Simulation summary

With r2SCAN meta-GGA, we obtain for Ca2Cu5Zn5 (Pmmm) a calculated band gap of 0.00 eV. With r2SCAN meta-GGA, we obtain for YZr2Zn (P4mm) a calculated band gap of 0.00 eV. With HSE06 hybrid DFT, we obtain for CaCuMnSe3 (P2_1/m) a calculated band gap of 0.00 eV. Calculations on BiEu2O6V (Cmc2_1) with HSE06 hybrid DFT yield a calculated band gap of 1.00 eV. Calculations on TlPdF4 (C2/c) with HSE06 hybrid DFT yield a calculated band gap of 1.86 eV. With HSE06 hybrid DFT, we obtain for CoCrMg30O32 (P4/mmm) a calculated band gap of 1.80 eV. Calculations on Li4S8ScY3 (R-3m) with HSE06 hybrid DFT yield a calculated band gap of 2.74 eV. With r2SCAN meta-GGA, we obtain for BiLi2MnS4 (P2/m) a calculated band gap of 0.00 eV. With r²SCAN+rVV10, we obtain for Rb3Nd2HoTe6 (C2/m) (remark: 4f levels left out) a calculated band gap of 1.55 eV. Calculations on L21 AlFeNi2 with r2SCAN meta-GGA yield a calculated band gap of 0.00 eV. With HSE06 hybrid DFT, we obtain for K2S4UZr (P2/m) a calculated band gap of 0.00 eV. With r²SCAN+rVV10, we obtain for Au2Ba2Bi (Immm) a calculated band gap of 0.00 eV.